At the HSE level, ordered Ca<sub>4</sub>Hg<sub>0.5</sub>Zn<sub>0.5</sub>Fe<sub>3</sub>Si<sub>8</sub>O<sub>24</sub> in C2, No. 5 (carriers: electrons) (remark: without spin-orbit coupling) shows a HSE06 conduction-band effective mass in the light-mass direction of 0.80 m₀, a largest principal electron effective mass (HSE06) of 0.85 m₀, an assured m*<sub>DOS</sub>,e (HSE06) of 0.74 m₀, an electron complexity factor (HSE06) of 0.8, an assured N<sub>v</sub>*K* for electrons (HSE06) of 0.8 and a HSE06 minimum direct CB1–CB2 splitting near the CBM of 0.89 eV.
According to r²SCAN, a (112)-oriented Ir<sub>4</sub>Ge<sub>5</sub> surface in P-4c2, No. 116 has a non-dissociative H<sub>2</sub>O adsorption energy with the r2SCAN functional of -0.71 eV.
According to the study of adsorption in HSE06+D4 (starting from r2SCAN's structures), a (112)-oriented LaRhPdGe<sub>2</sub> surface in P4/nmm, No. 129 has a ΔE<sub>ads</sub>(CO) at the HSE06-D4 level of -1.90 eV.
According to r²SCAN, Mg<sub>2</sub>Rh<sub>3</sub>Si in Cmmm, No. 65 has a formation enthalpy of -0.8 eV/atom.
At the r²SCAN level, a (113)-oriented Pd<sub>15</sub>InBi<sub>4</sub> surface in P4/mmm, No. 123 shows a work function Φ of 4.5 eV.
At the r2SCAN+rVV10 level, a (103) slab of hexaindium heptasulfide (In<sub>6</sub>S<sub>7</sub>) in P2<sub>1</sub>/m, No. 11 shows a surface energy σ of 0.5 J m-2.
According to HSEsol, Sr<sub>3</sub>HgGa<sub>8</sub>(SeO<sub>3</sub>)<sub>16</sub> in P1, No. 1 has a total magnetic moment per atom of 0.0 μ_B/atom.
According to RPBE against the same mixture relaxed again, Y<sub>3</sub>HfIr<sub>4</sub> in P4/mmm, No. 123 (compare: mixture) has a RPBE formation energy with respect to the mixture of competing phases of 4 meV per atom.
At the optB86b-vdW level, Ta<sub>2</sub>MoS<sub>6</sub> in Cm, No. 8 shows a V/N of 19 Å³/atom.
According to DD-RSH-CAM, KAlSiO4 in P31c has a computed DD-RSH-CAM direct–fundamental gap difference E<sub>g</sub>,dir − E<sub>g</sub> of 0.00 eV.
According to r²SCAN, Mg2Sc3CrS8 in R-3m has a density of 2.79 g/cm3, an E<sub>hull</sub> (compound itself excluded from the hull) of 21 meV per atom and a cohesive energy of 4.88 eV/atom.
At the r2SCAN+U+rVV10 level, VTcOF<sub>5</sub>·4H<sub>2</sub>O in P2<sub>1</sub>, No. 4 (remark: the magnetic order is undecided) shows a total magnetic moment per atom of 0.1 μ_B/atom.
At the HSE level, Bi3ZrGe6O18 in P3 shows a computed bandgap energy of 1.1 eV.
At the RPBE level, a (001)-oriented Ba<sub>2</sub>Ni<sub>5</sub>Ge<sub>4</sub> surface in C2/m, No. 12 shows a RPBE adsorption energy of OH of -1.16 eV.
According to r2SCAN+rVV10, SiAs4Se8 in F-43m has a total magnetic moment per atom of 0.0 μ_B/atom.
At the r²SCAN level, Y<sub>2</sub>Ir<sub>3</sub>Al<sub>5</sub> in Ibam, No. 72 shows a formation enthalpy of -0.9 eV/atom.